r2SCAN on HSE06 geometries predicts that a F-on-O substitution (F$_{O}$) in hexagonal La$_{2}$O$_{3}$ (charge 0, spin 1/2, on the O site with 6 La at a mean 2.73 Å, about C3v symmetry, nucleus: La with 7 O at 2.31 to 2.76 Å, 3.97 Å from the atom with the most spin, mean of 3 alike) (remark: hardly checked against measurements for such a metal; this charge is never the stable one; the defect's images may have set the spin's place; the orbital term is left out, and may be large; the isotropic part lacks core polarization) has an isotropic ¹³⁹La hyperfine coupling a of 12.6 MHz and an axial ¹³⁹La hyperfine coupling b (A∥ = a + 2b) of 0.21 MHz.